[DFT (r2SCAN)] W5AuBi (P3m1): formation energy per atom = 0.0 eV per atom